Simulation summary

Q: What does a mean-field microkinetic model on rev-vdW-DF2 (worse than guessing on published processes) give for thermal ALD of NiSi2 on Si-terminated NiSi2(111) from Ni(CH2CHCH2)2, then SiH4 (doses: 10 Pa for 2 s then 100 Pa for 10 s, with 5 s purges) (remark: this model missed its lab check; growth from the precursor alone may be false; the model has no sink for the precursor's carbon, so any that stays limits growth; saturation is unsure, as dense layers rebuild the surface; no growth of NiSi2, with solid C favoured; that may be false, as this functional puts deposition too far uphill; not yet steady)?
A: The net growth per cycle of nickel at a deposition temperature of 100 °C is 0.024 atoms/nm² and the net growth per cycle of silicon at a deposition temperature of 100 °C is 0.012 atoms/nm².

Task: estimate the a mean-field microkinetic model on r2SCAN+rVV10//rev-vdW-DF2 (worse than guessing on published processes) result for thermal ALD, film: NiSi, starting surface: NiSi(111), mixed Ni/Si termination, pulse sequence: NiCl$_2$, SiH$_3$Cl (doses: 10 Pa for 2 s then 100 Pa for 10 s, with 5 s purges) (remark: this model missed its lab check; growth from the precursor alone may be false; some by-products' volatility is assumed; self-limited growth, off the film's composition; the amount may depend on the film's assumed reach).
Answer: net growth per cycle of nickel at a deposition temperature of 300 °C 6.0 atoms/nm² and net growth per cycle of silicon at a deposition temperature of 300 °C 3.5 atoms/nm²